compound, symmetry, method, average volume per atom [Å3/atom]
InAlSb2, P3m1, GGA-PBEsol, 31.9